Relaxed structures from a DFT study of the reaction OH* → H* + O* on Si-terminated tetragonal WSi2(112) precovered with 14.5 O per nm²

They can include metastable forms and reference structures, such as a clean host or a free molecule. Learned potentials proposed many of the starting structures, and made any amorphous part.

A slab (O18Si60W24), relaxed in rev-vdW-DF2 with the first 48 atoms held:
102
Lattice="12.8777 0 0 -3.2607 9.6582 0 0 0 22.5" pbc="T T F"
Si 3.079 3.092 6
Si 9.518 3.092 6
Si -0.154 6.311 6
Si 6.285 6.311 6
Si 3.051 9.531 6
Si 9.49 9.531 6
Si 5.51 2.3 6.67
Si 11.949 2.3 6.67
Si 2.276 5.519 6.67
Si 8.715 5.519 6.67
Si -0.957 8.739 6.67
Si 5.482 8.739 6.67
W 1.479 1.485 7.322
W 7.918 1.485 7.322
W 4.685 4.705 7.322
W 11.124 4.705 7.322
W 1.451 7.924 7.322
W 7.89 7.924 7.322
Si 3.887 0.671 7.973
Si 10.326 0.671 7.973
Si 0.654 3.89 7.973
Si 7.093 3.89 7.973
Si 3.86 7.109 7.973
Si 10.299 7.109 7.973
Si 3.085 3.098 8.643
Si 9.524 3.098 8.643
Si -0.148 6.317 8.643
Si 6.29 6.317 8.643
Si 3.057 9.537 8.643
Si 9.496 9.537 8.643
W 5.493 2.283 9.294
W 11.932 2.283 9.294
W 2.26 5.503 9.294
W 8.699 5.503 9.294
W -0.973 8.722 9.294
W 5.465 8.722 9.294
Si 1.462 1.468 9.946
Si 7.901 1.468 9.946
Si 4.668 4.688 9.946
Si 11.107 4.688 9.946
Si 1.435 7.907 9.946
Si 7.874 7.907 9.946
Si 3.893 0.676 10.616
Si 10.332 0.676 10.616
Si 0.66 3.896 10.616
Si 7.099 3.896 10.616
Si 3.866 7.115 10.616
Si 10.304 7.115 10.616
W 3.071 3.105 11.225
W 9.533 3.086 11.183
W -0.155 6.308 11.182
W 6.303 6.317 11.19
W 3.055 9.54 11.195
W 9.466 9.538 11.303
Si 8.796 5.479 11.933
Si 5.37 8.655 12.013
Si 11.842 2.282 12.054
Si 5.495 2.406 12.073
Si 2.172 5.44 12.106
Si -0.973 8.722 12.066
Si 1.672 1.438 12.519
Si 7.999 1.588 12.542
Si 1.531 7.965 12.541
Si 7.812 7.98 12.504
Si -1.595 4.747 12.581
Si 4.895 4.835 12.69
W 4.02 0.668 13.141
W 10.196 0.657 13.228
W 0.633 3.76 13.232
W 7.269 3.944 13.169
W 3.752 7.09 13.197
W 10.41 7.076 13.271
O 8.22 7.312 14.006
O 5.968 0.662 14.53
O 9.33 3.812 14.543
O -0.47 7.084 14.473
Si 2.638 5.492 14.744
O 6.298 9.219 14.687
Si 3.785 2.487 14.768
O 0.082 2.708 14.839
O 2.78 3.796 14.854
Si 7.424 5.952 14.909
Si 6.516 2.27 14.959
Si -0.09 5.493 14.971
Si 0.111 8.677 14.966
Si 11.76 1.616 15.085
Si 9.34 2.229 15.127
Si 10.015 5.305 15.098
Si 5.281 7.914 15.075
Si 2.901 8.689 15.064
Si -2.603 8.788 15.088
O 12.451 0.205 15.626
O 5.091 2.763 15.742
O 1.346 5.693 15.792
O 6.281 6.796 15.754
O 7.878 2.003 15.89
O -1.426 5.096 15.904
O 1.459 8.476 15.888
O -1.214 9.087 15.908
O 8.705 5.779 15.99
O 4.173 8.589 16.135
O 10.625 2.137 16.188
